Calculated properties

At the mBJ level, Zr3TiO8 [#121] (under biaxial strain of +1.6% in the (001) plane, other dimensions fixed) (remark: doubtful) shows a mean electron effective mass of 3.04 m_e.
At the GGA-PBEsol level, SiO2 [P6322] (-0.8% uniaxial strain along [0001]) shows a mean electron effective mass of 0.57 m_e. Experimentally, SiO2 (amorphous) has an electron mass of 0.5 m_e (film, tunnelling effective mass, thermally grown thin oxide, Fowler-Nordheim tunnelling).
According to r2SCAN+D3(BJ), InSbF6 [#12] (remark: doubtful) has a mean electron effective mass of 0.59 m_e.
According to r²SCAN, Sr2B2O5 [#71] has a mean electron effective mass of 0.57 m_e.
At the mBJ level, AlBiO3 [#12] shows a mean electron effective mass of 0.78 m_e.
According to HSE, PbGe2Cl6 [#12] (uniaxial strain ε = -1% along [100]) has a mean electron effective mass of 0.52 m_e.
At the rev-vdW-DF2 level, Al3B3N5P [#8] shows a mean electron effective mass of 0.68 m_e.
According to r²SCAN, Li2MgSnS4 [#82] has a mean electron effective mass of 0.46 m_e.
At the GGA-PBEsol level, MgCd4Zn2Te7 [#44] (uniaxial strain ε = -2% along [100]) shows a mean electron effective mass of 0.08 m_e.
At the GGA-PBEsol level, an atomically thin sheet of GeSb2Te4 (uniaxial strain of -1% parallel to the shortest primitive vector) shows a mean electron effective mass of 0.11 m_e.
At the HSE06+D3 level, Se [#148] (under 1.5 GPa pressure) shows a mean electron effective mass of 0.39 m_e.
According to GGA-PBEsol, CaGe2S3 [I4/mmm] has a mean electron effective mass of 0.13 m_e.
According to GFN1-xTB (tight binding), karrooite (MgTi2O5) ([010], [100] shear strain component = +3.6%) (remark: doubtful) has a mean electron effective mass of 2.27 m_e.
According to SCAN, BaPb4Se5 [Immm] (remark: doubtful) has a mean electron effective mass of 0.34 m_e.
According to r2SCAN+D3(BJ), C4H6 [#12] ((001) plane strained biaxially by -1.5%) (remark: doubtful) has a mean electron effective mass of 0.66 m_e.
According to r²SCAN, Ti2Si5C7 [#160] has a mean electron effective mass of 0.52 m_e.
At the r2SCAN+rVV10 level, 2H-WSe2 ([1-100], [11-20] shear strain component = +2.25%) (remark: doubtful) shows a mean electron effective mass of 0.50 m_e.
At the GGA-PBEsol level, Cd2ZnS2Se [#156] (under 3 GPa pressure) shows a mean electron effective mass of 0.10 m_e.
According to GGA-PBEsol, YAuOSe [Cmme] has a mean electron effective mass of 0.91 m_e.
According to r²SCAN, K2CdGeTe4 [#121] has a mean electron effective mass of 0.34 m_e.
At the MS2 level, CaB2Te4 [#87] shows a mean electron effective mass of 0.47 m_e.
According to rVV10, C2H6Hg [#14] (in the C2H6Zn lattice) has a mean electron effective mass of 0.92 m_e.
At the LDA level, C6H9N5Pd [#2] shows a mean electron effective mass of 5.03 m_e.
At the GGA-PBEsol level, Mg4SSe2Te [#40] shows a mean electron effective mass of 0.21 m_e.